Si0.5Ge0.5(100) (2×1), H-capped on every dimer atom, with 6.5 nm⁻² of extra O added, recoil ejection of O from the surface, O kicked along the outward surface normal with 11.4 eV, bonded by 1 O-Ge and 1 O-Si bonds, 1.23 Å beneath the topmost atom, 1.22 nm² supercell, T = 0 K, single trajectory | r2SCAN molecular dynamics | restoring force on O at 66.72 fs: 0.41 eV/Å | restoring force on O at 98.32 fs: 0.06 eV/Å
clean Al(111) + 4.8 O/nm², recoil ejection of O from the surface, single trajectory, O bonded to 3 Al atoms of the slab and 0.01 Å lower than the highest atom, given 9.763 eV of kinetic energy along the outward normal, 0.83 nm² supercell, T = 0 K | r2SCAN molecular dynamics | restoring force on O at 60.09 fs: 0.78 eV/Å | restoring force on O at 76.22 fs: 0.48 eV/Å | restoring force on O at 94.17 fs: 0.26 eV/Å | restoring force on O at 115.17 fs: 0.24 eV/Å